Relaxed structures from a DFT study of these cases:
- the reaction La* + Htfac(g) → La(tfac)* + H* (on O) (tfac = trifluoroacetylacetonate) at a top La atom (originally bonded to 6 O) on bare hexagonal La2O3(0001)
- a top La atom (originally bonded to 6 O) carrying 1 tfac (the surface has 1 H on its O atoms; tfac = trifluoroacetylacetonate) on bare hexagonal La2O3(0001)

They can include metastable forms and reference structures, such as a clean host or a free molecule. Learned potentials proposed many of the starting structures, and made any amorphous part.

A slab (C5F3H5La36O56), relaxed in r2SCAN+rVV10 with the first 45 atoms held:
105
Lattice="11.7859 0 0 -5.893 10.2069 0 0 0 30" pbc="T T F"
O 1.963 1.134 6
O 5.891 1.134 6
O 9.82 1.134 6
O -0.001 4.536 6
O 3.927 4.536 6
O 7.856 4.536 6
O -1.966 7.938 6
O 1.963 7.938 6
O 5.891 7.938 6
La -0.001 2.267 6.603
La 3.928 2.267 6.603
La 7.856 2.267 6.603
La -1.965 5.67 6.603
La 1.963 5.67 6.603
La 5.892 5.67 6.603
La -3.93 9.072 6.603
La -0.001 9.072 6.603
La 3.928 9.072 6.603
O 3.926 0 8.106
O 7.855 0 8.106
O 11.784 0 8.106
O 1.962 3.402 8.106
O 5.891 3.402 8.106
O 9.819 3.402 8.106
O -0.002 6.805 8.106
O 3.926 6.805 8.106
O 7.855 6.805 8.106
La 1.96 1.131 9.585
La 5.888 1.131 9.585
La 9.817 1.131 9.585
La -0.005 4.533 9.585
La 3.924 4.533 9.585
La 7.853 4.533 9.585
La -1.969 7.936 9.585
La 1.96 7.936 9.585
La 5.888 7.936 9.585
O -0.004 2.265 10.241
O 3.924 2.265 10.241
O 7.853 2.265 10.241
O -1.968 5.668 10.241
O 1.96 5.668 10.241
O 5.889 5.668 10.241
O -3.933 9.07 10.241
O -0.004 9.07 10.241
O 3.924 9.07 10.241
O 9.85 1.131 11.952
O 1.91 1.164 11.964
O -0.015 4.516 12.015
O 5.868 7.93 11.984
O 1.947 7.951 12.039
O 5.881 1.093 12.107
O 3.968 4.54 12.065
O 7.864 4.564 12.108
O -1.949 7.905 12.182
La 3.876 2.238 12.698
La 7.903 2.232 12.67
La -0.024 2.269 12.685
La 1.965 5.661 12.69
La 5.892 5.716 12.664
La -3.971 9.113 12.674
La 3.92 9.089 12.696
La -1.917 5.617 12.754
La 0.021 9.05 12.75
O 3.508 0.166 14.146
O 9.792 3.187 14.101
O 8.169 0.128 14.218
O 2.02 3.418 14.224
O 0.251 6.562 14.172
O 7.666 6.994 14.212
O 5.918 3.316 14.276
O 3.914 6.976 14.279
O 5.807 10.136 14.269
O -0.119 9.144 15.27
La 7.767 4.498 15.607
La -2.105 7.95 15.561
La 5.956 1.226 15.688
La 9.828 1.25 15.679
La 3.941 4.493 15.708
O -2.047 5.632 15.741
La 1.847 7.873 15.721
La 5.933 7.913 15.689
La 1.985 1.135 15.761
La 0.082 4.62 15.788
O 0.011 2.335 16.313
O 5.887 5.662 16.311
O 3.988 2.24 16.425
O 7.876 2.342 16.403
O 2.097 5.644 16.381
O -3.922 9.049 16.433
O 3.946 9.071 16.736
O -0.097 7.053 17.329
H 3.728 9.145 17.671
O 1.223 9.571 17.683
C -0.493 7.367 18.488
F -2.684 6.479 18.633
C 0.473 9.637 18.687
F -1.036 5.07 18.774
H 5.332 1.273 18.948
C -1.428 6.316 19.111
H 7.083 1.39 19.165
C -0.286 8.542 19.189
C 6.213 0.767 19.365
H -0.79 8.661 20.137
H 6.041 0.667 20.436
F -1.499 6.369 20.445

A slab (C5F3H5La36O56), relaxed in r2SCAN+rVV10 with the first 45 atoms held:
105
Lattice="11.7859 0 0 -5.893 10.2069 0 0 0 30" pbc="T T F"
O 1.963 1.134 6
O 5.891 1.134 6
O 9.82 1.134 6
O -0.001 4.536 6
O 3.927 4.536 6
O 7.856 4.536 6
O -1.966 7.938 6
O 1.963 7.938 6
O 5.891 7.938 6
La -0.001 2.267 6.603
La 3.928 2.267 6.603
La 7.856 2.267 6.603
La -1.965 5.67 6.603
La 1.963 5.67 6.603
La 5.892 5.67 6.603
La -3.93 9.072 6.603
La -0.001 9.072 6.603
La 3.928 9.072 6.603
O 3.926 0 8.106
O 7.855 0 8.106
O 11.784 0 8.106
O 1.962 3.402 8.106
O 5.891 3.402 8.106
O 9.819 3.402 8.106
O -0.002 6.805 8.106
O 3.926 6.805 8.106
O 7.855 6.805 8.106
La 1.96 1.131 9.585
La 5.888 1.131 9.585
La 9.817 1.131 9.585
La -0.005 4.533 9.585
La 3.924 4.533 9.585
La 7.853 4.533 9.585
La -1.969 7.936 9.585
La 1.96 7.936 9.585
La 5.888 7.936 9.585
O -0.004 2.265 10.241
O 3.924 2.265 10.241
O 7.853 2.265 10.241
O -1.968 5.668 10.241
O 1.96 5.668 10.241
O 5.889 5.668 10.241
O -3.933 9.07 10.241
O -0.004 9.07 10.241
O 3.924 9.07 10.241
O 1.956 1.103 11.991
O 9.811 1.107 11.971
O 1.974 7.922 12
O 5.886 7.968 11.95
O 5.894 1.146 12.06
O 3.897 4.533 12.1
O 7.886 4.538 12.093
O -0.011 4.572 12.142
O -1.972 7.915 12.058
La -0.009 2.24 12.676
La 3.882 2.236 12.682
La 7.892 2.243 12.663
La 1.964 5.716 12.745
La 5.885 5.728 12.661
La -3.945 9.057 12.671
La 0.017 9.061 12.69
La 3.925 9.057 12.692
La -1.978 5.692 12.765
O 7.605 6.94 14.11
O 9.849 3.089 14.163
O 1.899 3.167 14.155
O 5.924 3.436 14.242
O 4.109 6.932 14.162
O 0.126 7.047 14.165
O -1.988 10.188 14.176
O 2.043 10.171 14.259
O 5.797 10.181 14.257
O -2.037 5.627 15.455
La 0.01 4.472 15.618
La 4.027 4.49 15.623
La 7.768 4.471 15.618
La 1.953 1.144 15.717
La 5.897 1.157 15.665
La 9.821 1.201 15.679
La 5.964 7.886 15.655
La -1.944 7.996 15.662
O 2.045 5.564 15.849
La 1.783 7.882 15.84
O 3.934 2.269 16.306
O -3.901 9.063 16.309
O -0.071 9.196 16.324
O -0.006 2.301 16.397
O 7.853 2.279 16.353
O 5.915 5.647 16.375
O 3.972 9.083 16.667
O -0.081 6.568 17.35
H 3.736 8.899 17.588
F -2.695 6.618 18.289
F -1.749 4.662 18.357
O 2.217 7.909 18.401
C -0.347 6.567 18.586
C -1.699 5.907 18.889
C 1.645 7.717 19.494
C 0.381 7.077 19.64
F -2.014 5.804 20.178
H -0.024 6.97 20.635
H 3.391 7.928 20.696
C 2.337 8.207 20.738
H 2.293 9.299 20.749
H 1.888 7.83 21.654

A slab (C5F3H5La36O56), relaxed in r2SCAN+rVV10 with the first 45 atoms held:
105
Lattice="11.7859 0 0 -5.893 10.2069 0 0 0 30" pbc="T T F"
O 1.963 1.134 6
O 5.891 1.134 6
O 9.82 1.134 6
O -0.001 4.536 6
O 3.927 4.536 6
O 7.856 4.536 6
O -1.966 7.938 6
O 1.963 7.938 6
O 5.891 7.938 6
La -0.001 2.267 6.603
La 3.928 2.267 6.603
La 7.856 2.267 6.603
La -1.965 5.67 6.603
La 1.963 5.67 6.603
La 5.892 5.67 6.603
La -3.93 9.072 6.603
La -0.001 9.072 6.603
La 3.928 9.072 6.603
O 3.926 0 8.106
O 7.855 0 8.106
O 11.784 0 8.106
O 1.962 3.402 8.106
O 5.891 3.402 8.106
O 9.819 3.402 8.106
O -0.002 6.805 8.106
O 3.926 6.805 8.106
O 7.855 6.805 8.106
La 1.96 1.131 9.585
La 5.888 1.131 9.585
La 9.817 1.131 9.585
La -0.005 4.533 9.585
La 3.924 4.533 9.585
La 7.853 4.533 9.585
La -1.969 7.936 9.585
La 1.96 7.936 9.585
La 5.888 7.936 9.585
O -0.004 2.265 10.241
O 3.924 2.265 10.241
O 7.853 2.265 10.241
O -1.968 5.668 10.241
O 1.96 5.668 10.241
O 5.889 5.668 10.241
O -3.933 9.07 10.241
O -0.004 9.07 10.241
O 3.924 9.07 10.241
O 1.933 1.13 11.96
O 9.842 1.138 11.964
O 0 4.526 11.99
O 5.893 7.949 12.004
O 5.89 1.1 12.089
O 3.921 4.544 12.08
O 7.851 4.538 12.066
O -1.941 7.94 12.084
O 1.928 7.933 12.103
La 3.877 2.239 12.662
La 7.898 2.244 12.662
La -0.002 2.273 12.692
La -1.941 5.65 12.702
La 1.926 5.646 12.715
La 5.891 5.712 12.679
La -3.933 9.086 12.672
La 3.928 9.087 12.676
La -0.01 9.07 12.766
O 3.661 0.136 14.127
O 8.124 0.144 14.14
O 1.926 3.248 14.193
O 5.89 3.338 14.233
O 9.855 3.295 14.219
O -0.036 6.538 14.171
O -3.962 6.873 14.164
O 3.998 6.906 14.161
O -0.018 0.085 14.256
O -0.003 9.141 15.437
La 5.896 1.234 15.618
La 3.983 4.481 15.63
La 7.817 4.496 15.649
La -2.024 7.906 15.647
La 2.033 1.094 15.664
La 9.747 1.091 15.669
La 2.009 7.91 15.651
La 5.879 7.937 15.703
La -0.017 4.719 15.865
O 2.105 5.64 16.104
O -2.116 5.663 16.219
O 5.89 5.663 16.277
O -3.918 9.049 16.333
O 3.951 2.249 16.359
O 7.837 2.255 16.368
O 3.894 9.046 16.362
O 0.002 2.221 16.671
O 0.061 7.005 17.357
H -0.022 2.505 17.596
F -1.193 9.312 18.27
O -0.087 4.338 18.427
F 0.978 9.355 18.367
C -0.089 7.242 18.59
C -0.117 8.747 18.889
C -0.235 4.946 19.508
C -0.244 6.365 19.642
F -0.185 9.081 20.175
H -0.368 6.78 20.631
H -1.337 3.538 20.652
H 0.405 3.399 20.823
C -0.416 4.116 20.751
H -0.464 4.71 21.661

A slab (C5F3H5La36O56), relaxed in r2SCAN+rVV10 with the first 45 atoms held:
105
Lattice="11.7859 0 0 -5.893 10.2069 0 0 0 30" pbc="T T F"
O 1.963 1.134 6
O 5.891 1.134 6
O 9.82 1.134 6
O -0.001 4.536 6
O 3.927 4.536 6
O 7.856 4.536 6
O -1.966 7.938 6
O 1.963 7.938 6
O 5.891 7.938 6
La -0.001 2.267 6.603
La 3.928 2.267 6.603
La 7.856 2.267 6.603
La -1.965 5.67 6.603
La 1.963 5.67 6.603
La 5.892 5.67 6.603
La -3.93 9.072 6.603
La -0.001 9.072 6.603
La 3.928 9.072 6.603
O 3.926 0 8.106
O 7.855 0 8.106
O 11.784 0 8.106
O 1.962 3.402 8.106
O 5.891 3.402 8.106
O 9.819 3.402 8.106
O -0.002 6.805 8.106
O 3.926 6.805 8.106
O 7.855 6.805 8.106
La 1.96 1.131 9.585
La 5.888 1.131 9.585
La 9.817 1.131 9.585
La -0.005 4.533 9.585
La 3.924 4.533 9.585
La 7.853 4.533 9.585
La -1.969 7.936 9.585
La 1.96 7.936 9.585
La 5.888 7.936 9.585
O -0.004 2.265 10.241
O 3.924 2.265 10.241
O 7.853 2.265 10.241
O -1.968 5.668 10.241
O 1.96 5.668 10.241
O 5.889 5.668 10.241
O -3.933 9.07 10.241
O -0.004 9.07 10.241
O 3.924 9.07 10.241
O 1.958 1.144 12.026
O 0.012 4.528 11.971
O 3.9 4.549 11.953
O 1.969 7.927 11.977
O 5.909 1.13 12.096
O 9.796 1.141 12.093
O 7.856 4.511 12.082
O -1.966 7.937 12.093
O 5.889 7.933 12.064
La -0.005 2.275 12.692
La 3.922 2.301 12.676
La -1.931 5.642 12.675
La 5.855 5.64 12.676
La 1.957 5.673 12.688
La 0.036 9.046 12.688
La -3.95 9.103 12.688
La 3.91 9.064 12.706
La 7.846 2.268 12.755
O 5.539 3.589 14.123
O 0.047 0.028 14.151
O 3.912 0.077 14.207
O -1.692 3.572 14.189
O 0.111 6.68 14.224
O 7.848 6.726 14.247
O 1.967 9.869 14.172
O 1.979 3.518 14.276
O 3.846 6.716 14.27
O 7.768 2.308 15.219
La -2.005 7.915 15.628
La 1.968 1.123 15.71
La 5.815 1.058 15.656
La 9.811 1.155 15.737
La -0.07 4.494 15.696
La 4.009 4.488 15.69
La 7.907 4.608 15.696
La 5.92 7.903 15.681
La 1.98 8.088 15.764
O -0.103 9.016 16.214
O 0.022 2.232 16.328
O -3.936 9.062 16.295
O 4.04 9.075 16.259
O 3.957 2.239 16.389
O 5.938 5.642 16.392
O -1.949 5.724 16.354
O 1.968 5.688 16.793
O 7.845 0.45 17.406
O 9.106 2.953 17.589
H 1.968 5.726 17.756
C 8.115 0.465 18.641
F 1.966 8.304 18.689
C 9.108 2.719 18.821
H -2.085 4.733 19.201
C 8.743 1.457 19.375
C 1.694 9.44 19.393
F 0.362 9.501 19.526
C 9.501 3.823 19.764
H -1.39 3.528 20.318
H 8.856 1.314 20.44
H 8.716 4.003 20.502
F 2.22 9.27 20.611
